Computed values

Task: estimate the r²SCAN on HSE06 geometries result for N_O–N_O in rutile SnO2 (charge -1, spin 1/2, about Cs symmetry, nucleus: Sn with 5 O at 2.04 to 2.09 Å and 1 N at 2.10 Å, 2.1 Å from the atom with the most spin) (remark: the isotropic part lacks core polarization).
Answer: isotropic ¹¹⁹Sn hyperfine coupling constant A_iso 314 MHz and anisotropic ¹¹⁹Sn hyperfine coupling constant b (A∥ = a + 2b) 9.65 MHz